Computed values

According to GGA-PBEsol, the point defect As_{O} in cubic antiperovskite Ca3GeO in Pm-3m (1 in 7) has a ΔE_sub of 6.80 eV.
At the PET-OMat-S (machine-learned potential) level, the point defect Au_{Ga} in MAX-phase Ti2GaN (1 in 8) shows a ΔE_sub of 0.38 eV.
According to HSE, the point defect B_{Pt} in moncheite (PtTe2) (1 in 18) has a ΔE_sub of 3.36 eV.
According to GGA-PBEsol, the point defect Au_{Sn} in SnGaF5 in C2/c (1 in 4) has a ΔE_sub of 5.03 eV.
According to optB88-vdW, the point defect Ba_{Cs} in CsZn4P3 in P4/mmm (1 in 4) (remark: doubtful: it includes the strain energy of another functional's geometry) has a ΔE_sub of -0.62 eV.
According to PET-MAD-S 1.6 (machine-learned potential), the point defect I_{Se} in Y3Sb2Se in P-3m1 (1 in 4) has a ΔE_sub of 2.17 eV.
At the PET-OMat-S (machine-learned potential) level, the point defect Se_{P} (site 4 of 4) in In2Ga3P4Sb in Cm (1 in 12) shows a ΔE_sub of -0.13 eV.
According to r²SCAN, the point defect In_{Hf} (13-fold site) in Hf5Te4 in I4/m (1 in 15) has a ΔE_sub of 1.76 eV.
According to optPBE-vdW, the point defect In_{Si} (site 3 of 3) in Y2Ir3Si5 in C2/c (1 in 20) (remark: doubtful: it includes the strain energy of another functional's geometry) has a ΔE_sub of 1.68 eV.
According to MACE-MPA-0 (machine-learned potential), Hf substituting for Ta in Ta2Co in I4/mcm (1 in 16) has a ΔE_sub of 0.09 eV.
At the HSE level, P substituting for S in a sheet of MoSSe (1 in 12) (remark: doubtful: it includes the strain energy of another functional's geometry) shows a ΔE_sub of 1.88 eV.
According to r²SCAN, As substituting for Ti in B11 TiAu in P4/nmm (1 in 16) has a ΔE_sub of 1.02 eV.
According to PET-OMat-S (machine-learned potential), the point defect In_{Ti} in cation-ordered orthorhombic ZnTiN2 (1 in 8) has a ΔE_sub of 4.75 eV.
According to HSE, the point defect Hf_{Sn} in La2Sn2O7 pyrochlore (1 in 8) (remark: doubtful: it includes the strain energy of another functional's geometry) has a ΔE_sub of -5.74 eV.
At the r²SCAN level, the point defect Co_{As} in Ag3AsO4 in P-43n (1 in 4) (remark: doubtful) shows a ΔE_sub of 2.83 eV.
According to SOGGA, the point defect B_{C} in Zr2AuC in P6_3/mmc (1 in 8) (remark: doubtful: it includes the strain energy of another functional's geometry) has a ΔE_sub of 0.91 eV.
At the r²SCAN level, Ge substituting for P in AgZrPO5 in C2/c (1 in 4) shows a ΔE_sub of 3.93 eV.
According to GGA-PBEsol, the point defect Y_{Sr} in SrPd6Sb4 in P-6m2 (1 in 6) has a ΔE_sub of -0.05 eV.
According to SOGGA11, S substituting for Te (next to 3 In) in In3GaTeSe3 in Cm (1 in 6) (remark: doubtful: it includes the strain energy of another functional's geometry) has a ΔE_sub of -0.73 eV.
At the r²SCAN level, the point defect As_{Sb} in Ga2AlPSb2 in Cm (1 in 10) shows a ΔE_sub of -0.48 eV.
At the PET-OMat-S (machine-learned potential) level, the point defect As_{In} in chalcopyrite CuInS2 in I-42d (1 in 8) shows a ΔE_sub of 1.98 eV.
At the HSE level, the point defect In_{Nb} in fergusonite YNbO4 (1 in 4) shows a ΔE_sub of 9.24 eV.
At the r²SCAN level, the point defect Gd_{Sr} in scheelite-type SrMoO4 (1 in 4) shows a ΔE_sub of 0.16 eV.
According to GGA-PBEsol, the point defect Cl_{O} (site 4 of 8) in NbWV2O8 in Cm (1 in 24) (remark: doubtful: the cell isn't fully relaxed) has a ΔE_sub of 3.65 eV.